First-principles data

crystal, space group, system, method, remark, result
amorphous In-Ga-Zn oxide (In:Ga:Zn = 2:2:1), -, "In atom (neighbours O at 2.07, 2.08, 2.09, 2.20 and 2.23 Å; nearest metal Ga at 2.95 Å; 3.64 Å from the defect) at interstitial H (charge +1; as a hydroxyl; nearest metals In at 2.4 Å, In at 2.6 Å, Ga at 2.7 Å, In at 3.1 Å and In at 3.3 Å)", LAK ΔSCF on r2SCAN geometries, "not checked against measurements; a learned potential made the glass; includes a lasting rearrangement of the glass; without the cell's charged background, about 0.2 eV higher per unit of positive charge", In 3d core-level binding energy shift relative to the In average in the defect-free film 0.15 eV
reaction TiCl4(g) + 1/2 [AlCl3]2(g) + 7/2 H2(g) → TiAl(s) + 7 HCl(g), -, -, optB88-vdW//rev-vdW-DF2, "this method missed its lab check, putting depositions too far uphill", ΔE_el for the reaction 8.16 eV; Gibbs free energy change at 200 °C for gaseous reactants and products each at 1 bar 6.74 eV; Gibbs free energy change at 300 °C for gaseous reactants and products each at 1 bar 6.45 eV; Gibbs free energy change at 400 °C for gaseous reactants and products each at 1 bar 6.16 eV
amorphous In2O3, -, "11 O atoms (those within 4 Å of the defect) at interstitial H (charge -1; as H on metal; nearest metals In at 1.9 Å, In at 2.0 Å, In at 2.9 Å, In at 3.0 Å and In at 3.2 Å)", r2SCAN, "not checked against measurements; a learned potential made the glass; usually not the lowest form at this charge; without the cell's charged background, about 0.2 eV higher per unit of positive charge", mean initial-state ΔE_B(O 1s) relative to the same atoms with no defect -0.10 eV
gaseous ScI, -, name: scandium monoiodide, ωB97M-V//ωB97X-D3(BJ), not checked against measurements; a ground state's spin is unsure, vertical ionization energy 6.36 eV; first adiabatic ionization energy 6.34 eV; electron affinity E(optimized neutral) − E(optimized anion) 1.35 eV
"three-step thermal ALD of WSi2 with WCl5, SiH4 and H2 pulses, in that order, on Si-terminated tetragonal WSi2(112)", -, "doses: 10 Pa for 2 s then 100 Pa for 10 s then 100 Pa for 10 s, with 5 s purges", a mean-field microkinetic model on optB88-vdW//rev-vdW-DF2 (worse than guessing on published processes), "this model missed its lab check; some by-products' volatility is assumed; saturation is unsure, as dense layers rebuild the surface; self-limited growth; the amount may depend on the film's assumed reach", net growth per cycle of silicon at a deposition temperature of 400 °C 13 atoms/nm²; net growth per cycle of tungsten at a deposition temperature of 400 °C 6.4 atoms/nm²
Mn in place of Ti at the (011) twin boundary in C54-phase TiSi2, -, "0.88 solute atoms per nm², with a the shortest axis and c the longest", r2SCAN + Landauer transport, this method missed its lab check on pure metals' clean boundaries; the solute hardly binds there; the solute's site lies off the boundary plane; what a magnetic solute adds depends strongly on the functional; the functionals differ on the solute's moment; may not be converged, Δγ_GB (specific resistance change from the clean GB) 0.287 fΩ m²; areal resistance 1.11 fΩ m²; electron reflection coefficient R (mean) 40.5 %; area-normalized Landauer conductance 0.3640 ×10¹⁵ S/m²
isolated slab with 10 metal-atom layers built from bulk ferroelectric Pca21 ZrO2 in the (111) orientation, -, "polar axis c, bare", one-shot HSE06 on r2SCAN+rVV10 orbitals and geometries, not checked against measurements; includes the effect of the field from its faces' net charge, slab energy in excess of the bulk crystal divided by the total area of both surfaces 1.373 J/m^2; excess energy over the monoclinic bulk crystal (space group P21/c) 258.4 meV per cation
amorphous SiBCN with 8% H (modelled as Si28B24N54C8H10), -, "one triplet O2 molecule, at one cell's bottleneck, in a ring of 7 Si, 4 B and 11 N atoms, centred 1.86 Å from the nearest atom of the undisturbed glass, closest contact O to H 2.14 Å", rev-vdW-DF2 on r2SCAN+rVV10 geometries, "not checked against measurements; the glass is a bond-switching model; the search can miss sites where the gas takes an electron or reacts; for the intact gas, which may also react with the glass; counted from a lower form of the glass", "diffusion activation energy E_D (maximum along the most favourable pathway through the glass, measured from the most stable site) 1.18 eV"
LaNiGa2, Cmmm, "r2SCAN structure, axes a < c < b", r2SCAN, -, Sharvin conductance per unit area through the (111) plane 0.642 ×10¹⁵ S/m²
gas-phase reaction Ta(NEt)Cl3 → Ta(NEt)Cl2 + Cl, -, -, PBE0-D3(BJ), -, bond dissociation enthalpy (BDE) at 298 K 472.4 kJ/mol; reaction entropy at 298 K and 1 bar 142 J/(mol K)
amorphous Si3N4 with 4.3 NH2 and 4.3 NH per nm², -, "reaction Mo(MeCp)(CO)2(NO) → Mo(MeCp)(CO)(NO)* + CO (Mo(MeCp)(CO)2(NO) = dicarbonyl(methylcyclopentadienyl)(nitrosyl)molybdenum) at a full inhibitor layer of acetylacetone (enol) (bound by Hacac + NH2* → C5H7O2* + NH3; 3.4 per nm²), less one molecule per cell,, 1.16 nm² cell", ωB97M-V//r2SCAN+rVV10, not checked against measurements; its edge-sharing tetrahedra may be unusually reactive; one patch of a glass that a learned potential made; the slab has a lower form, "ΔE, separated reactants → adsorbed products 0.56 eV; ΔE_rxn (separated reactants → separated products) 0.81 eV"
amorphous oxide with a metal composition of In:Ga:Zn = 1:1:2, -, "Zn atom (neighbours O at 1.85, 1.86 and 2.02 Å; nearest metal In at 3.05 Å; 2.39 Å from the defect) at an O vacancy (charge +1; the missing O was bonded to 1 In, 1 Ga and 2 Zn; nearest metals In at 1.8 Å, Zn at 2.4 Å, Zn at 2.4 Å, Ga at 2.7 Å and Zn at 3.4 Å)", HSE06 on r2SCAN geometries, not checked against measurements; a learned potential made the glass; the isotropic part lacks core polarization; this form is never the stable one in HSE06, isotropic value of the ⁶⁷Zn hyperfine A tensor -2.3 MHz; smallest-magnitude principal component of the zinc-67 hyperfine interaction -3.4 MHz; ⁶⁷Zn hyperfine principal value (intermediate in magnitude) 5.7 MHz; principal ⁶⁷Zn hyperfine coupling constant of largest magnitude -9.1 MHz